La3RuSi3 (#12) by DFT (r2SCAN) -> lanthanum 5d occupation number per atom 2.2, La 5d-band center vs. EF (occupied states) -1.99 eV, lanthanum 4f occupation number per atom 0.1, La 4f-band center vs. EF (occupied states) -1.62 eV, ruthenium 4d occupation number per atom 7.4, Ru 4d-band center vs. EF (occupied states) -2.40 eV
RhPt (#12) by DFT (r2SCAN) -> rhodium 4d occupation number per atom 8.2, Rh 4d-band center vs. EF (occupied states) -2.93 eV, platinum 5d occupation number per atom 8.9, Pt 5d-band center vs. EF (occupied states) -3.81 eV
CoTe2I (#2) by r2SCAN+rVV10 -> iodine 5p occupation number per atom 5.2, I 5p-band center vs. EF (occupied states) -2.80 eV
BiScSe2 (R-3m) by r2SCAN+rVV10 -> bismuth 6s occupation number per atom 2.0, Bi 6s-band center vs. EF (occupied states) -10.81 eV, bismuth 6p occupation number per atom 2.7, Bi 6p-band center vs. EF (occupied states) -2.66 eV, scandium 3d occupation number per atom 1.7, selenium 4p occupation number per atom 4.7
BaAuAlSn2 (#107) by DFT (r2SCAN) -> barium 5p occupation number per atom 6.0, Ba 5p-band center vs. EF (occupied states) -13.81 eV, gold 5d occupation number per atom 9.6, Au 5d-band center vs. EF (occupied states) -4.99 eV, aluminum 3p occupation number per atom 2.4, Al 3p-band center vs. EF (occupied states) -3.29 eV
BaIn3Bi4 (#12) by r2SCAN+rVV10 -> barium 5p occupation number per atom 6.0, Ba 5p-band center vs. EF (occupied states) -14.55 eV, indium 5s occupation number per atom 1.3, In 5s-band center vs. EF (occupied states) -5.21 eV, indium 5p occupation number per atom 1.9, bismuth 6s occupation number per atom 1.8
Ti2MnCu (Fm-3m) by DFT (r2SCAN) -> titanium 3d occupation number per atom 3.0, Ti 3d-band center vs. EF (occupied states) -1.84 eV, manganese 3d occupation number per atom 6.1, Mn 3d-band center vs. EF (occupied states) -1.31 eV, copper 3d occupation number per atom 9.6, Cu 3d-band center vs. EF (occupied states) -3.75 eV
La2AuGe3 (#12) by DFT (r2SCAN) -> lanthanum 5d occupation number per atom 2.2, La 5d-band center vs. EF (occupied states) -2.50 eV, lanthanum 4f occupation number per atom 0.2, La 4f-band center vs. EF (occupied states) -2.07 eV, gold 5d occupation number per atom 9.5, Au 5d-band center vs. EF (occupied states) -5.45 eV
Hf3Ti4As4 (Immm) by DFT (r2SCAN) -> hafnium 5d occupation number per atom 3.2, Hf 5d-band center vs. EF (occupied states) -2.46 eV, titanium 3d occupation number per atom 3.0, Ti 3d-band center vs. EF (occupied states) -1.61 eV, arsenic 4s occupation number per atom 1.5, As 4s-band center vs. EF (occupied states) -12.10 eV
Rb2KZnCl5 (#140) by r2SCAN+rVV10 -> rubidium 4p occupation number per atom 6.0, DOS-weighted average of E − E_VBM over occupied Rb 4p states -8.69 eV, potassium 3p occupation number per atom 6.0, DOS-weighted average of E − E_VBM over occupied K 3p states -11.89 eV, zinc 3d occupation number per atom 10, DOS-weighted average of E − E_VBM over occupied Zn 3d states -5.22 eV
ZrAs2O7 (#15) by DFT (r2SCAN) -> zirconium 4d occupation number per atom 1.7, DOS-weighted average of E − E_VBM over occupied Zr 4d states -3.16 eV, arsenic 4s occupation number per atom 0.5, DOS-weighted average of E − E_VBM over occupied As 4s states -8.45 eV, arsenic 4p occupation number per atom 1.1, DOS-weighted average of E − E_VBM over occupied As 4p states -4.57 eV
KH2PO4 (#122) by DFT (r2SCAN) -> oxygen 2p occupation number per atom 5.1, DOS-weighted average of E − E_VBM over occupied O 2p states -2.37 eV
FePd6In (#123) by DFT (r2SCAN) -> indium 5p occupation number per atom 1.9, In 5p-band center vs. EF (occupied states) -3.70 eV
Sr2CuZnO2Se2 (#156) by DFT (r2SCAN) -> selenium 4p occupation number per atom 5.1, Se 4p-band center vs. EF (occupied states) -2.54 eV
Hf3Ti3GaSb2 (#189) by DFT (r2SCAN) -> hafnium 5d occupation number per atom 3.2, Hf 5d-band center vs. EF (occupied states) -1.98 eV, titanium 3d occupation number per atom 2.9, Ti 3d-band center vs. EF (occupied states) -1.31 eV, gallium 4s occupation number per atom 1.1, Ga 4s-band center vs. EF (occupied states) -7.03 eV
IrPTe (#61) by DFT (r2SCAN) -> iridium 5d occupation number per atom 8.0, DOS-weighted average of E − E_VBM over occupied Ir 5d states -3.03 eV, phosphorus 3p occupation number per atom 3.4, DOS-weighted average of E − E_VBM over occupied P 3p states -4.02 eV, tellurium 5s occupation number per atom 1.8, DOS-weighted average of E − E_VBM over occupied Te 5s states -11.99 eV
Y3N2S (#194) by DFT (r2SCAN) -> yttrium 4d occupation number per atom 1.6, Y 4d-band center vs. EF (occupied states) -3.63 eV, nitrogen 2p occupation number per atom 4.2, N 2p-band center vs. EF (occupied states) -3.76 eV, sulfur 3p occupation number per atom 4.7, S 3p-band center vs. EF (occupied states) -4.72 eV
Rb4PbU3O12 (#229) by DFT (r2SCAN) -> rubidium 4p occupation number per atom 5.9, DOS-weighted average of E − E_VBM over occupied Rb 4p states -9.39 eV, lead 6s occupation number per atom 1.8, DOS-weighted average of E − E_VBM over occupied Pb 6s states -5.36 eV, lead 6p occupation number per atom 0.9, DOS-weighted average of E − E_VBM over occupied Pb 6p states -3.48 eV
Bi3SeBr7 (P3m1) by r2SCAN+rVV10 -> bismuth 6s occupation number per atom 2.0, DOS-weighted average of E − E_VBM over occupied Bi 6s states -9.48 eV, bismuth 6p occupation number per atom 2.1, selenium 4p occupation number per atom 4.4, DOS-weighted average of E − E_VBM over occupied Se 4p states -1.41 eV, bromine 4p occupation number per atom 5.3
smirnite (Bi2O2(TeO3)) by r2SCAN+rVV10 -> tellurium 5p occupation number per atom 2.0, DOS-weighted average of E − E_VBM over occupied Te 5p states -4.38 eV, oxygen 2p occupation number per atom 5.0, DOS-weighted average of E − E_VBM over occupied O 2p states -2.63 eV
La3Pt3Ga (#12) by DFT (r2SCAN) -> gallium 4s occupation number per atom 1.2, Ga 4s-band center vs. EF (occupied states) -6.53 eV, gallium 4p occupation number per atom 2.0, Ga 4p-band center vs. EF (occupied states) -2.99 eV
Na2Sn3Te6 (#12) by r2SCAN+rVV10 -> tin 5s occupation number per atom 1.6, Sn 5s-band center vs. EF (occupied states) -7.10 eV, tin 5p occupation number per atom 2.1, tellurium 5s occupation number per atom 1.8, Te 5s-band center vs. EF (occupied states) -11.07 eV, tellurium 5p occupation number per atom 4.5
K2NiF4-type Ba2SnO4 by DFT (r2SCAN) -> oxygen 2p occupation number per atom 5.3, DOS-weighted average of E − E_VBM over occupied O 2p states -1.34 eV
ordered Cs0.5K1.5CdPb (#6) by DFT (r2SCAN) -> cesium 5p occupation number per atom 6.0, DOS-weighted average of E − E_VBM over occupied Cs 5p states -9.99 eV, potassium 3p occupation number per atom 6.0, DOS-weighted average of E − E_VBM over occupied K 3p states -15.46 eV, cadmium 4d occupation number per atom 10, DOS-weighted average of E − E_VBM over occupied Cd 4d states -8.89 eV
Rb4As2S5 (#8) by r2SCAN+rVV10 -> rubidium 4p occupation number per atom 6.0, DOS-weighted average of E − E_VBM over occupied Rb 4p states -10.46 eV, arsenic 4s occupation number per atom 1.7, DOS-weighted average of E − E_VBM over occupied As 4s states -10.43 eV, arsenic 4p occupation number per atom 2.9, sulfur 3p occupation number per atom 4.9
TaMnSi (Pnma) by DFT (r2SCAN) -> tantalum 5d occupation number per atom 4.2, Ta 5d-band center vs. EF (occupied states) -2.86 eV, manganese 3d occupation number per atom 5.9, Mn 3d-band center vs. EF (occupied states) -2.30 eV, silicon 3p occupation number per atom 3.1, Si 3p-band center vs. EF (occupied states) -4.11 eV
Ag2GeF7 (#15) by DFT (r2SCAN) -> silver 4d occupation number per atom 9.6, DOS-weighted average of E − E_VBM over occupied Ag 4d states -1.44 eV, germanium 4s occupation number per atom 0.5, DOS-weighted average of E − E_VBM over occupied Ge 4s states -8.36 eV, germanium 4p occupation number per atom 0.7, DOS-weighted average of E − E_VBM over occupied Ge 4p states -5.71 eV
C17H10ClN3O2 (P-1) by r2SCAN+rVV10 -> nitrogen 2p occupation number per atom 3.1, DOS-weighted average of E − E_VBM over occupied N 2p states -4.64 eV, chlorine 3p occupation number per atom 5.1, DOS-weighted average of E − E_VBM over occupied Cl 3p states -3.51 eV
La2RhIn8 (#123) by DFT (r2SCAN) -> lanthanum 5d occupation number per atom 2.5, La 5d-band center vs. EF (occupied states) -2.22 eV, lanthanum 4f occupation number per atom 0.1, La 4f-band center vs. EF (occupied states) -1.21 eV, rhodium 4d occupation number per atom 8.4, Rh 4d-band center vs. EF (occupied states) -2.37 eV
TlTiVO6 (#102) by DFT (r2SCAN) -> vanadium 3d occupation number per atom 2.8, DOS-weighted average of E − E_VBM over occupied V 3d states -4.10 eV, oxygen 2p occupation number per atom 4.8, DOS-weighted average of E − E_VBM over occupied O 2p states -2.93 eV
Sn6Te3Se2S (#12) by r2SCAN+rVV10 -> tin 5s occupation number per atom 1.9, Sn 5s-band center vs. EF (occupied states) -6.59 eV, tin 5p occupation number per atom 1.8, tellurium 5s occupation number per atom 1.8, Te 5s-band center vs. EF (occupied states) -11.89 eV, tellurium 5p occupation number per atom 4.3
Zr4GaC2S (#187) by DFT (r2SCAN) -> zirconium 4d occupation number per atom 2.9, Zr 4d-band center vs. EF (occupied states) -2.92 eV, gallium 4s occupation number per atom 1.3, Ga 4s-band center vs. EF (occupied states) -5.69 eV, gallium 4p occupation number per atom 2.2, Ga 4p-band center vs. EF (occupied states) -1.76 eV